Crystal	Space group	Method	3p-projected electron count per Al site in the occupied bands	VBM-referenced center of mass of the occupied Al 3p partial DOS [eV]	3p-projected electron count per P site in the occupied bands	VBM-referenced center of mass of the occupied P 3p partial DOS [eV]	2p-projected electron count per O site in the occupied bands	VBM-referenced center of mass of the occupied O 2p partial DOS [eV]
Na3AlP3O9N	P213	r2SCAN	0.7	-5.56	1.2	-5.27	5.1	-2.66